| Crystal | Space group | Method | Result |
|---|---|---|---|
| tetragonal Ir4La2Si3Zn | P-4m2, no. 115 | DFT-r2SCAN | wavelength (dip in reflectance) 440 nm; reflectance (dip in reflectance) 44 % |
| CsK(OH)I | P21/m | r2SCAN+rVV10 | electron effective mass 0.38 m_e |
| triclinic Mo4Na2O13 | P-1, no. 2 | r2SCAN shifted to the HSE06 gap | refractive index at long wavelengths 2.14; electronic permittivity 4.59; refractive index at 589 nm 2.23; birefringence at long wavelengths 0.083; birefringence at 589 nm 0.092; Abbe number 18 |
| Sc2NiPd | Fm-3m | DFT-r2SCAN | states at the Fermi level per eV per atom of its element (Sc 3d) 0.58; states at the Fermi level per eV per atom of its element (Ni 3d) 0.47; states at the Fermi level per eV per atom of its element (Pd 4d) 0.18 |